Computed values

- amorphous SiO2 surface with an OH density of 4.1 nm⁻², reaction O-H* + Hf(MeCp)2Me(OMe) → O-Hf(MeCp)2(OMe)* + CH4 (Hf(MeCp)2Me(OMe) = methoxo(methyl)bis(methylcyclopentadienyl)hafnium) at a full inhibitor layer of butylphosphonic acid (bound by BuPO3H2 + OH* → PC4H10O3* + H2O; 3.4 per nm²), less one molecule per cell,, at a gas pressure of 10 Pa, in a 1.45 nm² simulation cell: transition-state theory on HSE06-D3(BJ)//r2SCAN+rVV10 (remark: not checked against measurements; a spectator ligand has slipped on or left its metal; one patch of a glass that a learned potential made; the slab has a lower form; with estimated vibrations) lg(k/s⁻¹) for the reaction starting from the adsorbed state, 250 °C -2.9
- AlAs, H in an interstitial position (H_i), global-minimum configuration found for each charge state: r²SCAN (remark: not checked against measurements) relaxation volume ΔV_rel of the +1 charge state, Fermi energy at the valence band edge 10.6 Å³, relaxation volume at charge +1, Fermi level at the bottom of the conduction band 7.5 Å³, strain derivative of the defect formation energy, dE_f/dε, for biaxial tension in the (001) plane, q = +1, E_F at the VBM -53 meV/%, dE_f/dε for uniaxial stress ∥ [110] (ε > 0 in tension, q = +1, E_F = E_VBM, min. over orientations) -37 meV/%, strain coefficient of the formation energy (tension positive) for uniaxial loading along [110] with free lateral relaxation, most positive over orientations, charge +1, Fermi level at E_V -15 meV/%
- LaF3(0001) facet, ligand transfer F* + TiCl4 → Cl* + TiFCl3, which hands Cl to a top La atom (originally bonded to 9 F), surface unit cell of 1.33 nm²: RPBE//r2SCAN+rVV10 (remark: not checked against measurements; other bonds change too) energy of reaction between the separated reactants and the separated products -0.19 eV, ΔE from separated reactants to adsorbed products, prior to desorption 0.05 eV, E_des of the gaseous product -0.25 eV
- the gas-phase reaction ReCl4 → ReCl3 + Cl: a collision-limit estimate on r2SCAN-D4//PBE0-D3(BJ) (remark: not checked against measurements; a ground state's spin is unsure) maximum possible log10 k∞ at 200 °C, k∞ in s⁻¹ -19.4, maximum possible log10 k∞ at 300 °C, k∞ in s⁻¹ -13.1, maximum possible log10 k∞ at 400 °C, k∞ in s⁻¹ -8.6
- tetragonal Ag2SrSi2 (I4/mmm), geometry optimized at the r²SCAN level: r2SCAN with spin–orbit coupling average carrier speed at the Fermi level 9.02 ×10⁵ m/s
- (Sr, Zr)-codoped w-AlN with Sr on 4.17% and Zr on 4.17% of cation sites, zero stress, one Al44Sr2Zr2N48 special quasirandom structure (SQS): r²SCAN (remark: the same calculation in r2SCAN+rVV10 missed its lab check) ε_∞,⊥ 4.47, out-of-plane optical dielectric constant (parallel to c) 4.66
- gas-phase dissociative ionization e⁻ + Sc(OMe) → Sc + OCH3⁺ (rearranged) + 2 e⁻: CCSD(T)//ωB97X-D3(BJ) (remark: not checked against measurements; spin-contaminated) 0 K thermochemical threshold energy 11.90 eV
- the reaction CH2CH* → CH2C* + H* on Cu(111): rev-vdW-DF2 (remark: this method missed its lab check) activation energy from the adsorbed reactant 0.95 eV
- isolated S⁰–Ba⁰ atom pair, most stable electronic state found, E = 0 for the dissociated atoms: scalar-relativistic MP2 (remark: not checked against measurements) interaction energy ΔE_int at 0.9 Å 246.8 eV, interaction energy ΔE_int at 1 Å 169.5 eV, interaction energy ΔE_int at 1.1 Å 116.8 eV, interaction energy ΔE_int at 1.2 Å 79.75 eV, interaction energy ΔE_int at 1.3 Å 53.19 eV, interaction energy ΔE_int at 1.4 Å 34.74 eV
- AlN(10-10) with all Al on-top sites singly occupied by NH2 and all N on-top sites by H, band of the N-H stretch of weakly hydrogen-bonded NH bonded to three Al (6 modes per cell), 0.9 nm² supercell: GGA-PBEsol avg. bond length (stretching bonds) 1.044 Å
- SiH3CH2CHCH2 adsorption on Ni-terminated δ-Ni2Si(100), axes ordered b < a < c: detailed balance with unit sticking on RPBE//rev-vdW-DF2 (remark: the same calculation in rev-vdW-DF2 missed its lab check on binding energies) log10 of the rate constant for desorption in s⁻¹ at 200 °C 2.1, log10 of the rate constant for desorption in s⁻¹ at 300 °C 5.1, log10 of the rate constant for desorption in s⁻¹ at 400 °C 7.1
- O vacancy with 2 added H atoms near the amorphous HfO2/amorphous InGaZnO4 interface, 6.3 Å into the a-InGaZnO4 from interface 1: HISS (remark: one site in one model; a nearby site is lower; a lower state of another sort isn't counted; a lower structure may be missing; the passivant doesn't stay bonded at the defect; includes a wider rearrangement of the stack; not checked against measurements) passivation reaction energy referenced to H2 molecules, with the Fermi level at mid-gap of amorphous InGaZnO4 (negative = exothermic) -3.77 eV
- Ga2O3 in the amorphous state, Ga atom (bonded to 4 O; 2.46 Å from the defect) at interstitial H (charge -1; as H on metal; nearest metals Ga at 1.6 Å, Ga at 2.2 Å, Ga at 2.5 Å, Ga at 2.6 Å and Ga at 3.2 Å): HSE06 on r2SCAN geometries (remark: such values missed their lab check; a learned potential made the glass; usually not the lowest form at this charge; includes a lasting rearrangement of the glass) ⁷¹Ga quadrupole coupling constant (C_Q) 24.2 MHz
- amorphous Si3N4 surface with 4.3 NH2 nm⁻² and 4.3 NH nm⁻², reaction N-H* + HfCp(NMe2)3 → N-Hf(C5H5)(NMe2)2* + HNMe2 (HfCp(NMe2)3 = (cyclopentadienyl)tris(dimethylamido)hafnium) at a full inhibitor layer of butylamine (bound by BuNH2 → C4H11N*; 1.7 per nm²), 1.16 nm² surface unit cell: r2SCAN+rVV10 (remark: not checked against measurements; an unconfirmed saddle; its edge-sharing tetrahedra may be unusually reactive; one patch of a glass that a learned potential made; the slab has a lower form) saddle-point energy relative to the isolated reactants 0.05 eV, energy barrier with respect to the adsorbed state 1.12 eV, ΔE_TS = E_TS(with inhibitor) − E_TS(without inhibitor), best site on each surface 0.53 eV
- bare TiN(100), reaction Ru(chd)(CO)3 → Ru(chd)(CO)2* + CO* (Ru(chd)(CO)3 = tricarbonyl(1,3-cyclohexadiene)ruthenium) at a full inhibitor layer of butylphosphonic acid (bound by BuPO3H2 → PC4H10O3* + ½ H2; 5.6 per nm²), 1.78 nm² cell: rev-vdW-DF2//r2SCAN+rVV10 (remark: not checked against measurements; a surface atom is drawn up, over an unknown barrier; from a constrained structure, not a true saddle; its electronic state is in doubt) saddle-point energy relative to the isolated reactants 8.81 eV, energy barrier with respect to the adsorbed state 9.13 eV, ΔE_TS = E_TS(with inhibitor) − E_TS(without inhibitor), best site on each surface 9.28 eV
- the reaction iPr-amd* → CH3CH(CH3)NC(CH2)NCH(CH3)CH3* + H* on Si-terminated NiSi2(111), iPr-amd: N,N'-diisopropylacetamidinate: optB88-vdW//rev-vdW-DF2 (remark: not checked against measurements) reaction energy at infinite separation of the adsorbed species 0.08 eV
- clean, distorted cubic TaN(100) surface, C atom (bonded to H and 2 C, and to Ta of the surface; C-C 1.40 to 1.43 Å, C-surface Ta 2.74 Å) of intact adsorbed aniline, surface coverage 0.65 nm⁻²: PBEsol ΔSCF on r2SCAN+rVV10 geometries (remark: its lab check passed, but had no case like this; the thin slab distorts; the surface is metastable, as it has a lower form; the slab is probably too thin, so it may be 0.4 eV off) BE(C 1s) relative to the Fermi edge with single-line experimental calibration 284.64 eV
- bare, unpassivated (-111) surface of the monoclinic polymorph of ZrO2, C atom (in C4F4; bonded to F and C, and to O of the surface) of reacted hexafluorobutadiene (split into C4F4 (on O and Zr) and 2 × F (on Zr)), surface coverage 0.75 nm⁻²: PBEsol ΔSCF on r2SCAN+rVV10 geometries (remark: not checked against measurements; other products may be lower; less sure, as electrons probably drifted into a level that the hole pulls down) C 1s core-level shift with respect to C bound to 2 F and another C in gaseous C4F6 -1.21 eV
- otherwise H-passivated Si(001)-2×1 surface, reaction SiH3Cl(g) → SiH3* + Cl* (dissociative adsorption; SiH3 goes to the Ge atom and Cl to the Si atom) at neighbouring atoms of two dimers in one row (bare Si and bare Ge), surface cell area 2.36 nm²: r2SCAN+rVV10 (remark: this method missed its lab check on barriers) activation energy with respect to the adsorbed reactant 0.28 eV, energy of the transition state above the separated reactants -0.18 eV, barrier for the reverse reaction 2.19 eV, maximum uphill energy along the reaction pathway, from any state to any later one 0.28 eV
- K4P3 (Cmcm), r2SCAN structure, axes a < b < c: r²SCAN (remark: without dispersion, so weakly bound layers or chains may lie too far apart) G/A (ballistic) across (111) 0.161 ×10¹⁵ S/m²
- adsorbate-free Ir(111), C atom (in C14H17Ru; bonded to H and C, and to 2 Ir of the surface) of reacted Ru(EtCp)2 (split into C14H17Ru (on Ir) and H (on Ir)), surface coverage 0.98 nm⁻²: r2SCAN on r2SCAN+rVV10 geometries (remark: other products may be lower) ground-state Bader charge of C -0.21 e, Bader charge on core-ionised C, counting the hole's positive charge -1.03 e, change in adsorbate Bader electron population from the ground state to the core-hole state (overestimates electron transfer) 1.11
- the reaction N(CH3)2* → CH3NCH2* + H* on Al/Ni-terminated NiAl(110): r2SCAN+rVV10//rev-vdW-DF2 (remark: the same calculation in rev-vdW-DF2 missed its lab check) activation energy from the adsorbed reactant 0.73 eV
- a Si dangling bond (backed by three N) near the interface of Si3N4 on the polar faces of GaN, 5.1 Å into the amorphous Si3N4 from interface 2, the N face, (000-1), of GaN against Si3N4, total charge 0, reaction: Si• + HF → Si-F + H: r²SCAN (remark: one path at one site in one model; not checked against measurements) FS energy referenced to the separated reactants, neutral dangling bond and gas-phase HF -0.66 eV, reaction energy for infinitely separated reactants and products -0.68 eV
- InMe3 adsorbed on hydroxylated wurtzite ZnO(10-10), with 3.0 terminal OH, 3.0 bridging OH and 3.0 H2O per nm², molecularly adsorbed at 0.75 per nm²: HSE06-D3//r2SCAN+rVV10 (remark: not checked against measurements; a bond of the surface opens) binding energy to the surface (negative if bound) -1.04 eV